First-principles data

Compound & Space group & Case & Method & Largest atomic magnetic moment from r²SCAN+U+V [μ_B] \\
\hline
strontium chromium fluoride SrCrF4 & I4/mcm & element: Cr & r²SCAN+U+V (U and V by linear response) & 3.11 \\